First-principles data

Compound & Symmetry & Theory & Result \\
\hline
Y$_{2}$RuPd$_{3}$Si$_{4}$ & P$\bar{4}$m2, no. 115 & r²SCAN & electrons per atom (filled shells, Si 3p) 2.9; band centre from the Fermi level (filled shells, Si 3p) -3.83 eV \\
CsAgH$_{2}$Cl$_{4}$ & I222, no. 23 & r2SCAN+rVV10 shifted to the HSE06 gap & onset of direct absorption at 1 per μm 5.48 eV; computed onset above band gap 0.60 eV; onset of direct absorption at 10 per μm 6.23 eV; direct absorption at 589 nm 0.00 per μm; efficiency of an ideal solar cell 0.5 μm thick by direct absorption 0.0 % \\
Na3In3CrO8 & R-3m & r2SCAN+U & mean Bader charge (Na) 0.87 e; mean Bader charge (In) 1.90 e; mean Bader charge (Cr) 2.07 e; mean Bader charge (O) -1.30 e \\
tetragonal URh2Ge2 & I4/mmm & r²SCAN & states at Fermi level with spin-orbit coupling 0.78 per eV per atom \\